DFT results

Ni3Sn4 (C2/m), -2.4% strain applied along the [100] axis by SG4 (remark: doubtful: the average over energy may be far from the value at the Fermi level itself, and can even change the other way) -> mean density of states in a window of roughly ±0.2 eV centred on EF 0.410 states/eV per atom
Zr2WSi2 (P4/mbm), +1.6% (001) biaxial strain by r2SCAN -> mean density of states in a window of roughly ±0.2 eV centred on EF 0.303 states/eV per atom, ΔE vs. the undeformed cell 9.438 meV atom⁻¹, mean biaxial stress (tension positive) 5.396 GPa
Rh3Ag2Cu2 (I4mm) by vdW-DF3-opt2 -> mean density of states in a window of roughly ±0.2 eV centred on EF 1.003 states/eV per atom
PdTe (Fm-3m), +1.5% (001) biaxial strain by r2SCAN -> mean density of states in a window of roughly ±0.2 eV centred on EF 0.592 states/eV per atom, average vF 9.789 10⁵ m/s, ΔE vs. the undeformed cell 6.688 meV atom⁻¹, mean biaxial stress (tension positive) 3.161 GPa
Ti2Ta2Nb2C3 (C2/m) by LDA+SOC -> mean density of states in a window of roughly ±0.2 eV centred on EF 0.600 states/eV per atom
Ba3Cu (Cmmm), in the unit cell of Ba3Ni by r2SCAN+rVV10 -> mean density of states in a window of roughly ±0.2 eV centred on EF 1.327 states/eV per atom, average vF 2.333 10⁵ m/s
Y3FeIn (Pm-3m) by HSE06 -> mean density of states in a window of roughly ±0.2 eV centred on EF 0.662 states/eV per atom
Re2MoTe6 (C2/m), 8 GPa by r2SCAN+rVV10 -> mean density of states in a window of roughly ±0.2 eV centred on EF 0.442 states/eV per atom
PdPbS4 (P2/m) by r2SCAN+D3(BJ) -> mean density of states in a window of roughly ±0.2 eV centred on EF 0.315 states/eV per atom
Mo4Fe (I4/m) by r2SCAN -> mean density of states in a window of roughly ±0.2 eV centred on EF 0.655 states/eV per atom, spin polarization P close to the Fermi level 18.62 %, highest spin magnetic moment among all atomic sites 2.775 Bohr magnetons
NbMoS2Se2 (R3m), 3 GPa by LDA -> mean density of states in a window of roughly ±0.2 eV centred on EF 0.483 states/eV per atom
Zr2MnIn (P4/mmm), 7.5 GPa by AM05 -> mean density of states in a window of roughly ±0.2 eV centred on EF 0.930 states/eV per atom, average vF 3.647 10⁵ m/s, spin polarization P close to the Fermi level -3.57 %, highest spin magnetic moment among all atomic sites 2.922 Bohr magnetons
Cu3Au-type PtCu3 by r2SCAN -> mean density of states in a window of roughly ±0.2 eV centred on EF 0.446 states/eV per atom, average vF 5.979 10⁵ m/s
Sr2Cu3GaSn4 (P-4m2), in the unit cell of Sr2Ag3GaSn4 by r2SCAN (remark: doubtful) -> mean density of states in a window of roughly ±0.2 eV centred on EF 0.401 states/eV per atom
SrLi2Au2Al2 (R-3m) by r2SCAN -> mean density of states in a window of roughly ±0.2 eV centred on EF 0.444 states/eV per atom, C11 106.0 GPa, C12 59.85 GPa, C13 22.72 GPa, C33 36.90 GPa, C44 -1.74 GPa
Nb3Ru4Ti (I4/mmm) by HSE06 -> mean density of states in a window of roughly ±0.2 eV centred on EF 0.723 states/eV per atom
Ti3CrTe6 (R-3) by PBEsol+SOC -> mean density of states in a window of roughly ±0.2 eV centred on EF 0.720 states/eV per atom, highest spin magnetic moment among all atomic sites 3.274 Bohr magnetons, largest orbital moment magnitude on any atom 0.010 Bohr magnetons
Y2NiZn3 (Pmm2) by optB88-vdW -> mean density of states in a window of roughly ±0.2 eV centred on EF 0.804 states/eV per atom
Pt5Ag3 (Amm2), -1% (001) biaxial strain by HSE06 -> mean density of states in a window of roughly ±0.2 eV centred on EF 0.561 states/eV per atom
SnReS4 (C2/m), on the lattice of SnReSe4 by PBEsol -> mean density of states in a window of roughly ±0.2 eV centred on EF 0.709 states/eV per atom, spin polarization P close to the Fermi level 38.96 %, highest spin magnetic moment among all atomic sites 1.190 Bohr magnetons
Sc2Pd2Pb (P4/mbm), +3% biaxial strain in the (110) plane by HSE06 -> mean density of states in a window of roughly ±0.2 eV centred on EF 0.446 states/eV per atom, mean biaxial stress (tension positive) 3.584 GPa
TiNi5As (P4/mmm) by PBEsol+SOC -> mean density of states in a window of roughly ±0.2 eV centred on EF 0.468 states/eV per atom
ScPt3Ge (P4mm) by HSE06 -> mean density of states in a window of roughly ±0.2 eV centred on EF 0.317 states/eV per atom, modulus of rigidity (Hill average) 50.61 GPa, Young's modulus (Voigt–Reuss–Hill average) 135.1 GPa, C11 202.0 GPa, C12 112.9 GPa, C13 92.89 GPa
TiW3C2N2 (P3m1), in the unit cell of CrW3C2N2 by OFR2 -> mean density of states in a window of roughly ±0.2 eV centred on EF 0.296 states/eV per atom, spin polarization P close to the Fermi level -10.77 %, highest spin magnetic moment among all atomic sites 0.482 Bohr magnetons
Nb5C4N (R-3m) by PBEsol -> mean density of states in a window of roughly ±0.2 eV centred on EF 0.379 states/eV per atom, modulus of rigidity (Hill average) 204.8 GPa, Young's modulus (Voigt–Reuss–Hill average) 506.4 GPa, C11 592.7 GPa, C12 160.8 GPa, C13 209.1 GPa
V2WNb2 (R-3m), in the unit cell of V2WMn2 by LAK -> mean density of states in a window of roughly ±0.2 eV centred on EF 0.881 states/eV per atom
hexagonal WC (P-6m2), +0.75% (11-20) biaxial strain by MS-PBEl -> mean density of states in a window of roughly ±0.2 eV centred on EF 0.138 states/eV per atom, ΔE vs. the undeformed cell 3.164 meV atom⁻¹, mean biaxial stress (tension positive) 6.663 GPa
Zr4NiGaN2 (P-6m2), +1.5% biaxial strain in the (0001) plane by r2SCAN -> mean density of states in a window of roughly ±0.2 eV centred on EF 0.669 states/eV per atom, ΔE vs. the undeformed cell 4.564 meV atom⁻¹, mean biaxial stress (tension positive) 3.509 GPa
Fe7Al (Fm-3m) by PBEsol+SOC -> mean density of states in a window of roughly ±0.2 eV centred on EF 1.292 states/eV per atom, largest orbital moment magnitude on any atom 0.077 Bohr magnetons
La2Mo2C3 (C2/m), -1.5% (100) biaxial strain by TM (remark: doubtful: the average over energy may be far from the value at the Fermi level itself, and can even change the other way) -> mean density of states in a window of roughly ±0.2 eV centred on EF 0.421 states/eV per atom
CaYB2S6 (R-3) by LDA -> mean density of states in a window of roughly ±0.2 eV centred on EF 0.693 states/eV per atom
Ta6ZrRu (I4/mmm), in the unit cell of Ta6VRu by SCAN+rVV10 -> mean density of states in a window of roughly ±0.2 eV centred on EF 0.879 states/eV per atom